r2SCAN run on Cu11V6O26 (P-1) finished: C11 = 117 GPa, C12 = 42.3 GPa, C13 = 74.7 GPa, C22 = 116 GPa, C23 = 60.3 GPa, C33 = 224 GPa
r2SCAN run on La2SnSi (P21/m) finished: La 5d projected DOS at the Fermi level (states/eV per La atom) = 0.77, La 4f projected DOS at the Fermi level (states/eV per La atom) = 0.071, Sn 5s projected DOS at the Fermi level (states/eV per Sn atom) = 0.013, Sn 5p projected DOS at the Fermi level (states/eV per Sn atom) = 0.23, Si 3p projected DOS at the Fermi level (states/eV per Si atom) = 0.19
r2SCAN run on ZrW5Mo6 (Immm) finished: R(450 nm) = 56 %, R(550 nm) = 55 %, R(633 nm) = 58 %, R(650 nm) = 59 %
HSE06 run on AgTi4Se8 (R-3m) finished: calculated band gap = 0.0 eV